DFT results

Y3GaAl2N6 (space group P3m1) was studied in DFT-PBEsol, where its static relative permittivity equals 12.6. CsScCdCl6 (space group P312) was studied in DFT-r2SCAN, where its static relative permittivity equals 6.5. Within DFT-r2SCAN, Ga4S4TeSe (space group Imm2) (on the lattice of Al4S4TeSe) is found to have a static relative permittivity of 8.0. Within DFT-PBEsol, tetragonal Cs₄TeHI (space group I4mm) is found to have a static relative permittivity of 9.8.